DFT results

[r2SCAN on HSE06 geometries] wurtzite gallium(III) nitride, pair made of an As-on-N substitution and a missing Ga atom, charge -2, spin 1/2, about Cs symmetry, nucleus: Ga with 4 N at 1.87 to 1.97 Å, 3.38 Å from the atom with the most spin, mean of 2 alike: e²qQ/h for ⁶⁹Ga = -24.5 MHz, Voronoi atomic spin population ρ = -0.002 electrons